First-principles data

α-cristobalite SiO2(101) with 2.4 OSiMe3 and 2.4 OH per nm², C atom (in a molecule with no bond to the surface; bonded to 2 H, N and C; one of 8 alike) of intact adsorbed Hf(NEt2)4, coverage 0.61 per nm² by HSE06 ΔSCF on r2SCAN+rVV10 geometries (remark: its lab check passed, but had no case like this; one of several forms of this termination) → binding energy E<sub>b</sub> of the carbon 1s level with respect to the vacuum level of the surface without adsorbates (calibrated to one measured line) 290.04 eV